DFT results

* TiZr2HfN2 in Amm2, (010)-oriented surface, 15.2 Å thin film: mBEEF (remark: doubtful: it includes the strain energy of another functional's geometry) surface energy 2.22 J/m2
* Rh2W in I4_1/amd, (001)-oriented surface, 5.7 Å thin film: PET-MAD-S 1.6 (machine-learned potential) surface energy 3.74 J/m2
* LiGaO2 (lithium gallium oxide) in I-42d, (110)-oriented surface, 9.5 Å thin film: r2SCAN+D3(BJ)-ATM surface energy 1.58 J/m2
* FeTeO3F in P2_1/c, (001)-oriented surface, 6.2 Å thin film: hybrid DFT (HSE06) (remark: not the ground state) surface energy 0.95 J/m2
* Sc2NiIn2Sn4 in Cmmm, (100) surface, 4.2 Å film: DFT-LDA (remark: doubtful: it includes the strain energy of another functional's geometry) surface energy 1.12 J/m2
* IrScO4 in P2_1/c, (001)-oriented surface, 3.5 Å thin film: optPBE-vdW (remark: doubtful: it includes the strain energy of another functional's geometry) surface energy 1.27 J/m2
* Fe2NiP in I-4, (100) surface, 8.9 Å film: DFT-LDA (remark: doubtful: it includes the strain energy of another functional's geometry) surface energy 2.90 J/m2
* Ni2CaO5 in Pmmn, (100)-oriented surface, 8.9 Å thin film: DFT (PBEsol) (remark: doubtful: the cells may be in different spin or electronic states, so their differences needn't come from the stated change) surface energy 0.52 J/m2
* ZrCaP in P4/nmm, (100)-oriented surface, 18.5 Å thin film: DFT-LDA (remark: doubtful: it includes the strain energy of another functional's geometry) surface energy 1.42 J/m2
* ZnHg4CdS6 in Cm, (010)-oriented surface, 6.1 Å thin film: r2SCAN+SOC (remark: doubtful: it includes the strain energy of another functional's geometry) surface energy 0.30 J/m2
* VCsSSe2 in P-1, (010)-oriented surface, 6.6 Å thin film: PET-OMat-S (machine-learned potential) surface energy 0.12 J/m2
* AlMo2C in R3m, (11-20)-oriented surface, 7.5 Å thin film: HISS (remark: doubtful: it includes the strain energy of another functional's geometry) surface energy 2.71 J/m2
* Al2Ga3PAs4 in Cm, (010)-oriented surface, 4.0 Å thin film: WC (remark: doubtful: it includes the strain energy of another functional's geometry) surface energy 0.66 J/m2
* CrLa2O6 in C2/c, (001)-oriented surface, 4.0 Å thin film: HISS+SOC (remark: doubtful: it includes the strain energy of another functional's geometry) surface energy 0.74 J/m2
* Cd4MgS3Te2 in I-4m2, (100)-oriented surface, 4.3 Å thin film: TM (remark: doubtful: it includes the strain energy of another functional's geometry) surface energy 0.36 J/m2
* Pt2LaMg2 in I4/mmm, (100)-oriented surface, 6.1 Å thin film: DFT-LDA (remark: doubtful: it includes the strain energy of another functional's geometry) surface energy 1.26 J/m2